r2SCAN+rVV10 gives SbSe2 in Cmcm a nearest-neighbour Sb–Se distance of 2.80 Å and a Se–Se nearest-neighbor distance of 2.83 Å.